DFT results

Task: estimate the PET-MAD-S 1.6 (machine-learned potential) result for MgTiGa2 in P4/mmm (remark: without LO-TO splitting).
Answer: maximum zone-center phonon frequency (no LO-TO splitting) 309 1/cm

Task: estimate the rVV10 result for AsCu₂S₈Sb in No. 5 (remark: without LO-TO splitting).
Answer: maximum zone-center phonon frequency (no LO-TO splitting) 414 1/cm